Mo substituting for Co at the Σ11 (113)[1-10] symmetric tilt grain boundary in fluorite CoSi2, 2.13 solute atoms per nm²; r2SCAN meta-GGA; shortest Mo-Si distance 2.46 Å; shortest Mo-Co distance 2.83 Å; Bader charge of the Mo solute 0.17 e; expansion normal to the boundary, relative to the clean one 0.14 Å
molybdenum disilicide (space group I4/mmm, #139), C11b structure, (013)[100] shear, all other stress components relaxed; r2SCAN meta-GGA; shortest Mo-Si distance (among the unstrained crystal's neighbours, at the highest stress) 2.47 Å; longest Mo-Si distance (among the unstrained crystal's neighbours, at the highest stress) 2.98 Å; shortest Si-Si distance (among the unstrained crystal's neighbours, at the highest stress) 2.42 Å; longest Si-Si distance (among the unstrained crystal's neighbours, at the highest stress) 2.85 Å
Mo replacing Si at a (110) twin boundary in NiSi (MnP-type), solute coverage 2.94 atoms/nm²; r2SCAN meta-GGA; shortest Mo-Si distance 2.38 Å; shortest Mo-Ni distance 2.48 Å; Bader charge of the Mo solute 0.57 e; expansion normal to the boundary, relative to the clean one 0.11 Å